1. orthorhombic Al$_{3}$P$_{2}$As [C222], +2.4% biaxial strain in the (001) plane, other dimensions held: HSE06@PBE theoretical smallest direct gap 2.119 eV
2. tetragonal SrAuMnAs$_{2}$ [I$\bar{4}$m2]: PBEsol formation energy -0.5 eV per atom